Compound & Symmetry & System & Theory & Remark & Result \\
\hline
triclinic HfTiZr2O2 & P1 & external pressure of 3 GPa & MACE-MPA-0 (machine-learned potential) & - & volume 15 Å³ per atom \\
Pb4CdTe5 & C2/m & - & MACE-MPA-0 (machine-learned potential) & - & lowest optical phonon at the zone centre (negative if imaginary) 31.59 cm⁻¹ \\
tetragonal BaLaTi2O5 & P4/mmm & - & LDA & - & density of states within about 0.2 eV of the Fermi level 0.381 states/eV per atom \\
triclinic CaEuMg4Cu4 & P-1 & - & HSE12s & - & density of states within about 0.2 eV of the Fermi level 0.428 states/eV per atom; spin polarisation near the Fermi level 3.47 %; largest spin moment on one atom 7.022 μB \\
tetragonal SnGeSe4 & P-42c & - & revTPSS & - & median energy of the optical transitions 4.473 eV \\
rhombohedral VPd2Au & R-3m & - & r2SCAN & - & density of states within about 0.2 eV of the Fermi level 0.863 states/eV per atom; mean Fermi velocity 4.277 10⁵ m/s; energy relative to the P4/mmm structure 65.00 meV/atom \\
KMn2S2 & I4/mmm & - & MS-PBEl & doubtful & net moment 0.8 μB per atom \\
Zn2SSe & Cm & - & r2SCAN & - & calculated smallest direct gap 2.226 eV \\
monoclinic C2H8MgN2O4Te2 & P21/c & external pressure of 8 GPa & HSE06+D3 & - & volume 11 Å³ per atom \\
cubic Cl & I-43m & - & LDA & - & calculated smallest direct gap 0.718 eV \\
tetragonal RuAl2 & I4/mmm & - & MACE-MPA-0 (machine-learned potential) & - & volume 14 Å³ per atom \\
Nb3Ru4Zn & R-3m & - & N12 & - & density of states within about 0.2 eV of the Fermi level 0.617 states/eV per atom \\
monoclinic AgAuBr4 & C2/m & - & PET-MAD-S 1.6+D3(BJ) (machine-learned potential) & - & volume 30 Å³ per atom \\
monoclinic Li2HgSnSSe3 & Cm & - & PBEsol & doubtful & mean distance to the nearest neighbour 2.471 Å \\
tetragonal Sr4Ir4Ga2SiGe & I4mm & uniaxial strain ε = -1.2% along [100] & PBEsol & - & density of states within about 0.4 eV of the Fermi level 0.486 states/eV per atom; energy relative to the unstrained cell 1.688 meV/atom; uniaxial stress, positive in tension -1.918 GPa \\
orthorhombic Fe2Mn & Cmcm & - & LDA & without LO-TO splitting & top optical phonon 300 cm⁻¹ \\